Simulation summary

PBEsol predicts that tetragonal KNbO₃ (under uniaxial strain of +2.4% in the [100] direction) has a lowest ω_opt(Γ) (< 0 if imaginary) of -258.4 cm^-1, an average ε∞ of 5.979 and a n∞ (orientational average) of 2.445. In experiments on unstrained KNbO3 (Amm2), the electronic permittivity is 4.69 and the refractive index is 2.3.
PBEsol gives WMoSb2 [P-6m2] (remark: doubtful: it includes the strain energy of another functional's geometry) a formation energy of 0.43 eV/atom.